NiSeS (space group P2<sub>1</sub>/c), (001) surface plane, 11.4 Å thick layer by optB88-vdW → DOS near E<sub>F</sub> (about ±0.2 eV) 0.697 states/eV per atom
NbTi<sub>2</sub>CN<sub>2</sub> (space group P-3m1), (10-10) surface plane, 10.6 Å thick layer by PBE → DOS near E<sub>F</sub> (about ±0.2 eV) 0.432 states/eV per atom
cubic lutetium dihydride, (110) surface plane, 14.2 Å thick layer by PBEsol → DOS near E<sub>F</sub> (about ±0.2 eV) 0.203 states/eV per atom
ThCr2Si2-type Rh<sub>2</sub>BaAs<sub>2</sub>, (101) surface plane, 7.7 Å thick layer by PBEsol → DOS near E<sub>F</sub> (about ±0.2 eV) 0.319 states/eV per atom
ordered NiGe<sub>0.5</sub>Si<sub>0.5</sub> (space group Pmc2<sub>1</sub>) by LDA → DOS near E<sub>F</sub> (about ±0.2 eV) 0.307 states/eV per atom
Co<sub>3</sub>Ag (space group Pm-3m), (111) surface plane, 6.4 Å thick layer by PBE → DOS near E<sub>F</sub> (about ±0.2 eV) 0.945 states/eV per atom, spin polarization P close to the Fermi level -75.84 %, largest on-site spin moment 1.841 μ_B
RuIr2 (space group P-3m1), (0001) surface, 13.4 Å film by PBE → DOS near E<sub>F</sub> (about ±0.2 eV) 1.093 states/eV per atom
HfLiGa (space group P-6m2), (11-20) surface, 11.0 Å film by r2SCAN → DOS near E<sub>F</sub> (about ±0.2 eV) 0.905 states/eV per atom
Ga<sub>4</sub>In<sub>2</sub>Au<sub>3</sub> (space group P-3m1) by PBE → DOS near E<sub>F</sub> (about ±0.2 eV) 0.326 states/eV per atom
ZnNi, (110) slab, thickness ≈ 8 Å, Mn substituted for the outermost Zn by PBE → DOS near E<sub>F</sub> (about ±0.2 eV) 0.582 states/eV per atom, spin polarization P close to the Fermi level -19.65 %, largest on-site spin moment 3.818 μ_B
Ir<sub>2</sub>YSi<sub>2</sub> (space group I4/mmm) by PBE → DOS near E<sub>F</sub> (about ±0.2 eV) 0.336 states/eV per atom
PbTaSe<sub>2</sub> (space group P-6m2), (11-20) surface plane, 3.5 Å thick layer by PBEsol (remark: doubtful) → DOS near E<sub>F</sub> (about ±0.2 eV) 0.576 states/eV per atom
Bi<sub>2</sub>Ca (space group Cmcm), (001) surface plane, 9.0 Å thick layer by r2SCAN+D3(BJ) → DOS near E<sub>F</sub> (about ±0.2 eV) 0.397 states/eV per atom
silicon carbide (SiC) (space group P6<sub>3</sub>/mmc), (10-10) surface plane, 9.9 Å thick layer by LDA → DOS near E<sub>F</sub> (about ±0.2 eV) 0.439 states/eV per atom
iron (Fe), (0001) slab, thickness ≈ 10 Å, Co substituted for the outermost Fe by r2SCAN → DOS near E<sub>F</sub> (about ±0.2 eV) 1.056 states/eV per atom, spin polarization P close to the Fermi level -75.20 %, largest on-site spin moment 2.679 μ_B
HfNiGe2 (space group Pmn21), (100) surface, 7.8 Å film by PBE → DOS near E<sub>F</sub> (about ±0.2 eV) 0.536 states/eV per atom